Q: What does DFT (PBE) give for Ga3AlN4 in Cm (+1% biaxial strain in the (100) plane)?
A: The largest Al–ligand distance in the first coordination shell is 1.932 Å and the out-of-plane strain normal to (100) is -0.455 %.

Task: estimate the DFT (PBE) result for ScAlSi<sub>2</sub>O<sub>7</sub> in C2 (biaxially strained by -1.5% in the (100) plane).
Answer: largest Al–ligand distance in the first coordination shell 1.982 Å and out-of-plane strain normal to (100) 1.272 %

Q: What does DFT (PBEsol) give for GaAl<sub>7</sub>N<sub>8</sub> in Cm (under 7.5 GPa)?
A: The largest Al–ligand distance in the first coordination shell is 1.888 Å and the volume change is -3.433 %.

Task: estimate the DFT (PBEsol) result for Sc<sub>2</sub>GaAl<sub>3</sub>N<sub>6</sub> in Cm (ε_[001] = +1%, uniaxial).
Answer: largest Al–ligand distance in the first coordination shell 1.985 Å and mean transverse strain ε<sub>trans</sub> -0.290 %

Task: estimate the DFT (PBEsol) result for Ru<sub>2</sub>Ni<sub>2</sub>CuAl<sub>5</sub> in P2/m (ε_[001] = +2.4%, uniaxial).
Answer: largest Al–ligand distance in the first coordination shell 3.180 Å

Task: estimate the DFT (PBEsol) result for PbAl<sub>2</sub>S<sub>4</sub> in Cccm (biaxially strained by -2% in the (001) plane).
Answer: largest Al–ligand distance in the first coordination shell 2.282 Å and out-of-plane strain normal to (001) 1.588 %

Q: What does DFT (PBEsol) give for aluminium tantalate (AlTaO<sub>4</sub>) in Cmc2<sub>1</sub> (biaxially strained by +1.5% in the (001) plane)?
A: The largest Al–ligand distance in the first coordination shell is 1.931 Å and the out-of-plane strain normal to (001) is -1.667 %.

Task: estimate the DFT (PBE) result for Li2GaAlO4 in C2/m (+2% biaxial strain in the (001) plane).
Answer: largest Al–ligand distance in the first coordination shell 1.974 Å and out-of-plane strain normal to (001) -1.279 %

Q: What does DFT (PBEsol) give for Al7N2P3As2 in Cm (at 1.5 GPa)?
A: The largest Al–ligand distance in the first coordination shell is 2.400 Å and the volume change is -1.493 %.

Task: estimate the DFT (PBEsol) result for Nb<sub>3</sub>Al<sub>5</sub> in Pmmm (biaxially strained by -0.75% in the (001) plane).
Answer: largest Al–ligand distance in the first coordination shell 3.026 Å and out-of-plane strain normal to (001) 0.671 %

Q: What does DFT (PBE) give for Ru<sub>3</sub>Co<sub>2</sub>Al<sub>5</sub> in P2/m (ε_[100] = +1.5%, uniaxial)?
A: The largest Al–ligand distance in the first coordination shell is 3.064 Å and the mean transverse strain ε<sub>trans</sub> is -0.408 %.

Task: estimate the DFT (PBE) result for Al<sub>2</sub>TaNbN<sub>4</sub>O<sub>2</sub> in P1 (biaxially strained by -2% in the (001) plane).
Answer: largest Al–ligand distance in the first coordination shell 1.903 Å and out-of-plane strain normal to (001) 1.959 %